crystal & space group & case & theory & mean nearest-neighbor separation [Å] & z_max − z_min of the slab's atomic positions [Å] & minimum interatomic distance [Å] \\
\hline
ZrTiNbN3 & P3m1 & (11-20)-oriented surface, 9.3 Å thin film & PBEsol & 2.078 & 7.711 & 1.941 \\
TiMo & Cmmm & (010)-oriented surface, 7.0 Å thin film & PBE & 2.677 & 4.668 & 2.674 \\